First-principles data

Fr2MgSe2 [Ibam]
functional: r²SCAN+rVV10
4p orbital population per Se atom (occupied states): 5.4
occupied Se 4p band centre relative to the VBM: -1.04 eV

Hf$_{6}$Si$_{2}$B [No. 189]
functional: DFT-r2SCAN
5d orbital population per Hf atom (occupied states): 3.1
Hf 5d-band center vs. E$_{F}$ (occupied states): -1.74 eV
3p orbital population per Si atom (occupied states): 3.0
Si 3p-band center vs. E$_{F}$ (occupied states): -2.80 eV
2p orbital population per B atom (occupied states): 2.6
B 2p-band center vs. E$_{F}$ (occupied states): -2.37 eV